Calculated properties

Os [P6₃/mmc], Ni diffusing by the vacancy mechanism, substitutional on the Os site, paired with V_Os by r²SCAN → net atomic charge of Ni from Bader analysis, lowest-energy state 0.13 e, μ(Ni) in the lowest-energy state 0 μ_B, ΔV_rel (ground state) -6.6 Å³, shortest Ni–Os interatomic distance in the most stable configuration 2.66 Å
nickel interstitial in amorphous Si₄O₅N₂, charge state -1, ground-state site in each structural model, averaged over models by r²SCAN (remark: a learned potential made the glass) → Ni Bader charge 0.36 e, total spin moment M_tot 1 μ_B
Ir [Fm-3m], brittle cleavage along a (111) sheet of Ni solutes occupying Ir lattice sites, Ni at the cleaved surface after relaxation, Ni areal density 3.91 nm⁻², i.e. 1 per 4 in-plane primitive cells, uncharged cell, interlayer spacing 2.22 Å at the cut by r²SCAN (remark: r2SCAN probably overstates the clean faces' magnetism) → net Bader charge of nickel 0.40 e, minimum Ni-Ir distance 2.674 Å, height h_Ni above the highest host surface atom 0.02 Å, Ni site moment, m(Ni) 1.00 μ_B
one excess Ni atom in hydrogenated a-SiCN at 21 at.% H, charge state 0, ground-state site in each structural model, averaged over models by r²SCAN (remark: the glass is a bond-switching model; the guest binds to a flaw of the glass in some cells) → Ni Bader charge -0.11 e, total spin moment M_tot 0.0 μ_B